1. tetragonal Al1 Co2 Cu2(001) in I4/mmm, 14.2 Å thick layer: r2SCAN magnetization M 0.4 μ_B/atom
2. monoclinic Re1 S9 Te1 W4 in Cm: mBEEF magnetization M 0.1 μ_B/atom
3. rhombohedral Co4 Cu3(11-20) in R-3m, 4.9 Å thick layer: r2SCAN magnetization M 1.1 μ_B/atom
4. Hf2MnAu9 in P4/mmm: N12 magnetization M 0.3 μ_B/atom
5. inverse Heusler Fe2CoSi(110), 7.8 Å thick layer: optB88-vdW magnetization M 1.3 μ_B/atom
6. CoPtCu2 in P4mm, (110) surface, 5.6 Å film: r2SCAN magnetization M 0.6 μ_B/atom
7. trigonal Al3 Co1 in P-3m1: HSE06 magnetization M 0.3 μ_B/atom
8. Fe4CoGa2 in R-3m, (0001) surface, 5.8 Å film: LDA magnetization M 1.6 μ_B/atom